Simulation summary

Task: estimate the rSCAN result for RuNiGe2 (P21/m) (-2.4% biaxial strain in the (001) plane).
Answer: volume 13.8 Å3/atom